Computed values

BaRh2GeP, (100)-oriented film, about 8 Å thick, with Co for the outermost Rh / r2SCAN / theoretical band gap Eg 0.0 eV
Sr2MnO3Cl (space group P4/nmm) / HSE06 (remark: doubtful) / theoretical band gap Eg 0.7 eV
Ga3Al2As2P3 (space group F222, No. 22) / revPBE0 / theoretical band gap Eg 2.7 eV
Ga6Te5Se (space group Cm), sheet, 2 layers / LDA / theoretical band gap Eg 1.1 eV
Ni6In2SnSb (space group P-6m2, No. 187) / HSE06 / theoretical band gap Eg 0.0 eV
(11-20)-oriented CuSiAsS surface (space group R3m, No. 160), 3.8 Å film / HISS / theoretical band gap Eg 2.3 eV
RuS (space group P4/nmm, No. 129) / r²SCAN+D3(BJ) / theoretical band gap Eg 0.0 eV
(11-20)-oriented Sc2N surface (space group R-3m, No. 166), 9.6 Å film / HSE06 / theoretical band gap Eg 0.0 eV